Formula & Space group & Case & Method & Remark & Result \\
\hline
Ga₂Ag₃Sr & C2/m & (110)-oriented surface, slab thickness = 12.4 Å & r²SCAN & - & vacuum work function 3.26 eV \\
Ca2MgSe3 & Immm & - & r²SCAN+D3(BJ)-ATM & - & volume per atom 23.9 Å^3/atom \\
NiPt₄Co₄ & I4/mmm & - & r²SCAN & - & magnetization M 1.12 μB per atom \\
NiGeO₃ & R-3 & (11-20)-oriented surface, slab thickness = 4.9 Å & GGA-PBEsol & - & specific surface energy 1.45 J m-2 \\
Ti2Al & Pnma & (100) surface, 10.2 Å film & GGA-PBEsol & - & specific surface energy 2.13 J m-2 \\
kesterite ZnCu₂GeTe₄ & - & - & HSE & doubtful & calculated largest Eg near the Fermi energy 0.540 eV \\
Nb2CrFe3 & P63/mmc & (10-10) surface, 12.5 Å film & r²SCAN & doubtful & magnetization M 0.89 μB per atom \\
ordered W₀.₅Mo₀.₅S₀.₅Te₁.₂₅Se₀.₂₅ & Cm & - & SG4 & - & calculated band gap 0.77 eV \\
MoAs & P3m1 & - & GGA-PBEsol & - & mean density of states in a window of roughly ±0.4 eV centred on EF 0.471 states/eV per atom \\
Ga₃PdCa₃Ge₂ & P-62m & - & MACE-MPA-0 (machine-learned potential) & - & volume per atom 20.9 Å^3/atom \\
Sn₂GeZnO₄ & Pm & - & LDA & - & volume per atom 16.0 Å^3/atom \\
MnTiBa₂Se₆ & P-3m1 & (10-10)-oriented surface, slab thickness = 18.0 Å & GGA-PBEsol & not the ground state & mean density of states in a window of roughly ±0.2 eV centred on EF 0.326 states/eV per atom; spin polarisation of the electronic states near the Fermi level -3.45 %; highest spin moment of any atom 2.686 μB \\
TiTa2Mo3 & P4/mmm & neutral Ta vacancy, 24-atom cell & GGA-PBEsol & - & mean density of states in a window of roughly ±0.4 eV centred on EF 1.115 states/eV per atom \\
YPd5Al2 & I4/mmm & (100) surface, 8.2 Å film & r²SCAN & doubtful & mean density of states in a window of roughly ±0.2 eV centred on EF 0.382 states/eV per atom \\
Mg2SnSiN4 & P2221 & neutral Sn vacancy, 32-atom cell & r²SCAN & - & highest spin moment of any atom 0.746 μB \\
W₄Nb₅ & I4/mmm & Zr-on-Nb substitution (8-fold site), sublattice concentration 1/15 & GGA-PBEsol & - & substitutional energy 0.50 eV \\